Formula	Symmetry	Case	Theory	Result
Hf4Mo	R-3m, #166	-	r2SCAN	volume 20.6 Å³/atom
ZrAl2N	Cmmm, #65	at the lattice parameters of ZrTi2N	MS-B86bl	density of states within about 0.2 eV of the Fermi level 0.530 states/eV per atom; mean Fermi velocity 4.823 10⁵ m/s